{"formula": "HfZrO4", "sg": "Pc", "case": "Mn on Hf's site, polar orthorhombic phase, Hf and Zr in alternate (001) planes, charge +1, spin 2, about C1 symmetry, nucleus: O with 1 Mn at 1.97 Å, 1 Zr at 2.41 Å and 1 Hf at 2.51 Å, 1.97 Å from the atom with the most spin", "xc": "HSE06", "remark": "a state with opposed spins is lower; the ground state is unsure", "integrated p spin density inside the atomic PAW sphere [electrons]": 0.649}
{"formula": "antiferrodistortive strontium titanate", "case": "Ru incorporated on the Ti sublattice, charge 0, spin 1, about C1 symmetry, nucleus: O with 1 Ru at 1.90 Å, 1 Ti at 2.07 Å and 3 Sr at 2.65 to 2.77 Å, 1.9 Å from the atom with the most spin", "xc": "HSE06", "remark": "some of the distortion may be the host's own", "integrated p spin density inside the atomic PAW sphere [electrons]": 0.147}
{"formula": "beta-silicon nitride", "case": "C incorporated on the Si sublattice next to Ti incorporated on the Si sublattice, charge -1, spin 1/2, about Cs symmetry, nucleus: N with 2 Si at 1.67 to 1.68 Å and 1 Ti at 1.93 Å, 1.93 Å from the atom with the most spin, mean of 2 alike", "xc": "HSE06", "integrated p spin density inside the atomic PAW sphere [electrons]": -0.009}
{"formula": "cubic yttrium oxide", "case": "Al incorporated on the Y sublattice next to N incorporated on the O sublattice, charge 0, spin 1/2, on the Y site with 6 O at a mean 2.28 Å, about C1 symmetry, nucleus: O with 4 Y at 2.23 to 2.34 Å, 3.14 Å from the atom with the most spin", "xc": "HSE06", "integrated p spin density inside the atomic PAW sphere [electrons]": 0.015}
{"formula": "m-hafnium oxide", "case": "F incorporated on the O sublattice next to Y incorporated on the Hf sublattice, charge +1, spin 1/2, on the O site with 3 Hf at a mean 2.08 Å, about C1 symmetry, nucleus: O with 2 Hf at 2.13 to 2.15 Å and 1 Y at 2.40 Å, with the most spin", "xc": "HSE06", "integrated p spin density inside the atomic PAW sphere [electrons]": 0.604}
{"formula": "cubic boron nitride", "case": "C incorporated on the N sublattice next to S incorporated on the N sublattice, charge +1, spin 1/2, about Cs symmetry, nucleus: N with 4 B at 1.55 to 1.58 Å, 2.56 Å from the atom with the most spin", "xc": "HSE06", "integrated p spin density inside the atomic PAW sphere [electrons]": 0.049}
{"formula": "alpha-alumina", "sg": "R-3c", "case": "C incorporated on the Al sublattice next to C incorporated on the Al sublattice, charge +3, spin 1/2, about C1 symmetry, nucleus: O with 4 Al at 1.87 to 2.05 Å, 2.47 Å from the atom with the most spin", "xc": "HSE06", "integrated p spin density inside the atomic PAW sphere [electrons]": 0.117}
{"formula": "monoclinic ZrO2", "sg": "P21/c", "case": "Bi on Zr's site, charge 0, spin 1/2, about C1 symmetry, nucleus: O with 3 Zr at 2.16 to 2.24 Å and 1 Bi at 2.27 Å, 2.27 Å from the atom with the most spin", "xc": "HSE06", "remark": "this charge is never the stable one", "integrated p spin density inside the atomic PAW sphere [electrons]": 0.118}
{"formula": "beta-gallium oxide", "sg": "C2/m", "case": "Al incorporated on the Ga sublattice next to Fe incorporated on the Ga sublattice, charge 0, spin 5/2, on the Ga site with 6 O at a mean 2.00 Å and the Ga site with 6 O at a mean 2.00 Å, about C1 symmetry, nucleus: O with 2 Ga at 1.87 to 2.01 Å, 1 Al at 2.00 Å and 1 Fe at 2.13 Å, 2.13 Å from the atom with the most spin", "xc": "HSE06", "integrated p spin density inside the atomic PAW sphere [electrons]": 0.057}
{"formula": "HfSiO4", "sg": "I41/amd", "case": "F on O's site next to a vacancy of Hf, charge 0, spin 1/2, about C1 symmetry, nucleus: O with 1 Si at 1.63 Å and 2 Hf at 2.11 to 2.28 Å, 2.82 Å from the atom with the most spin", "xc": "HSE06", "remark": "this charge is never the stable one", "integrated p spin density inside the atomic PAW sphere [electrons]": 0.019}
{"formula": "anatase titanium dioxide", "case": "Co incorporated on the Ti sublattice, charge -2, spin 3/2, about C2 symmetry, nucleus: O with 2 Ti at 1.86 to 1.87 Å and 1 Co at 2.13 Å, 2.13 Å from the atom with the most spin, mean of 2 alike", "xc": "HSE06", "integrated p spin density inside the atomic PAW sphere [electrons]": 0.033}
{"formula": "GaN (gallium nitride)", "case": "B incorporated on the Ga sublattice next to Li incorporated on the Ga sublattice, charge -1, spin 1/2, about C1 symmetry, nucleus: N with 1 B at 1.65 Å and 3 Ga at 2.00 to 2.01 Å, 2.51 Å from the atom with the most spin", "xc": "HSE06", "integrated p spin density inside the atomic PAW sphere [electrons]": 0.054}